crystal, case, functional, remark, isotropic ⁶⁹Ga hyperfine coupling [MHz], principal ⁶⁹Ga hyperfine value (smallest in size) [MHz], principal ⁶⁹Ga hyperfine value (middle in size) [MHz], principal ⁶⁹Ga hyperfine value (largest in size) [MHz]
a-GaZnO (Ga:Zn = 5:1), "Ga atom (neighbours O at 1.85, 1.92, 1.92, 1.94 and 2.02 Å; nearest metal Ga at 2.88 Å; 4.95 Å from the defect) at an O vacancy with one H 2.3 Å away (charge 0; as H on metal; the missing O was bonded to 3 Ga; the metals nearest to the vacant site are Ga at 1.8 Å, Ga at 2.0 Å, Ga at 2.2 Å, Ga at 3.1 Å and Zn at 3.4 Å)", LAK on r2SCAN geometries, not checked against measurements; a learned potential made the glass; the isotropic part lacks core polarization; this form is never the stable one in HSE06, 60.2, 58.0, 58.2, 64.2
amorphous indium gallium zinc oxide with an atomic ratio of In:Ga:Zn = 1:3:6, "Ga atom (neighbours O at 1.88, 1.90 and 1.90 Å; H at 2.13 Å; nearest metal Zn at 2.72 Å; 1.7 Å from the defect) with the most spin in its sphere at an O vacancy with one H 2.3 Å away (charge 0; as H on metal; the missing O was bonded to 1 Ga and 2 Zn; the metals nearest to the vacant site are Ga at 1.7 Å, Zn at 1.8 Å, Zn at 2.2 Å, Zn at 2.6 Å and Ga at 3.2 Å)", r2SCAN meta-GGA, not checked against measurements; a learned potential made the glass; this method's Ga and In couplings were 30 to 70% too small in two measured radicals; the isotropic part lacks core polarization; this form is never the stable one in HSE06, 2286, 2221, 2223, 2415
a-InGaO (In:Ga = 1:2), "Ga atom (neighbours O at 1.81, 1.86 and 1.88 Å; H at 1.58 Å; nearest metal Ga at 2.90 Å; 1.58 Å from the defect) at an O vacancy holding one H (charge 0; as H on metal; the missing O was bonded to 1 In and 2 Ga; nearest metals Ga at 1.7 Å, In at 2.1 Å, Ga at 2.4 Å, In at 3.0 Å and Ga at 3.6 Å)", r2SCAN meta-GGA, not checked against measurements; a learned potential made the glass; it may ionize in a larger cell; this method's Ga and In couplings were 30 to 70% too small in two measured radicals; the isotropic part lacks core polarization; this form is never the stable one in HSE06, 120, 109, 110, 140
a-GaZnO (Ga:Zn = 1:1), "Ga atom (neighbours O at 1.84, 1.86 and 1.96 Å; H at 1.55 Å; nearest metal Ga at 3.12 Å; 1.55 Å from the defect) at an O vacancy holding one H (charge 0; as H on metal; the missing O was bonded to 2 Ga and 1 Zn; nearest metals Ga at 1.8 Å, Ga at 1.8 Å, Ga at 3.5 Å, Zn at 3.6 Å and Zn at 3.6 Å)", HSE06 on r2SCAN geometries, not checked against measurements; a learned potential made the glass; this method's Ga and In couplings were 30 to 70% too small in two measured radicals; the isotropic part lacks core polarization; this form is never the stable one in HSE06, 160, 145, 146, 190